formula; space group; theory; a [angstrom]; unit-cell parameter b [angstrom]; c [angstrom]; ρ [g cm⁻³]; average distance from each atom to its closest neighbor [angstrom]; interaxial angle β in the conventional cell [°]
GeSb₂S₂Te₂; Cm; r2SCAN meta-GGA; 13.46; 5.855; 11.99; 4.904; 2.554; 114.4